Task: estimate the r2SCAN meta-GGA result for Sr4Zn2Sb3P (Cm).
Answer: m_e* 0.57 m_e

Q: What does LDA+U give for the VTiO4 (010) surface (Imm2) (7.5 Å thick layer) (remark: doubtful: it includes the strain energy of another functional's geometry)?
A: The E_surf is 0.8 J/m².

Q: What does HSEsol give for the orthorhombic perovskite HfCaS3 (100) surface (10.4 Å thick layer)?
A: The ionization potential is 6.7 eV.

Q: What does r2SCAN meta-GGA give for gold substituting for magnesium (site 2 of 3) in MoMg3O6 (R3) (16.7% Au-doped)?
A: The net spin magnetisation per cell is 1 μ_B and the maximum spin magnetic moment on a single atom is 0.398 μ_B.

Q: What does HSE06 hybrid DFT give for the (101) surface of La4Sc (I4/mmm) (3.6 Å film)?
A: The density of electronic states g(E) within roughly 0.2 eV on either side of the Fermi level is 1.983 states/eV per atom.

Task: estimate the OFR2 result for Rh4Mg8Ca (I4/mmm).
Answer: formation energy per atom -0.3 eV atom⁻¹

Task: estimate the BLYP result for RhAgF5 (C2/c).
Answer: density of electronic states g(E) within roughly 0.4 eV on either side of the Fermi level 0.674 states/eV per atom, electron spin polarization in an energy window around E_F -35.76 % and maximum spin magnetic moment on a single atom 0.440 μ_B

Q: What does r2SCAN meta-GGA give for the FeGeOS (010) surface (P212121) (7.2 Å thick layer)?
A: The density of electronic states g(E) within roughly 0.2 eV on either side of the Fermi level is 0.383 states/eV per atom, the electron spin polarization in an energy window around E_F is -3.47 % and the maximum spin magnetic moment on a single atom is 3.032 μ_B.

Q: What does MS-B86bl give for Ga2Pt2Ca (I4/mmm) (remark: doubtful: it includes the strain energy of another functional's geometry)?
A: The formation energy per atom is -0.8 eV atom⁻¹.

Q: What does DFT (PBEsol) give for Y5LaSbAs5 (P1)?
A: The density of electronic states g(E) within roughly 0.4 eV on either side of the Fermi level is 0.155 states/eV per atom and the energy of mixing ΔE_mix (reference states: LaY5Sb6 and LaY5As6, both in space group C2/m) is 14.02 meV per atom.

Task: estimate the DFT (PBEsol) result for Heusler Fe2MnSi.
Answer: elastic stiffness constant C44 185.4 GPa, maximum spin magnetic moment on a single atom 2.414 μ_B and Hill-averaged Poisson ratio 0.370

Q: What does optB86b-vdW give for the ordered CdS0.2Se0.8 (100) surface (I-4m2) (8.5 Å thick layer) (remark: doubtful: it includes the strain energy of another functional's geometry)?
A: The E_surf is 0.4 J/m².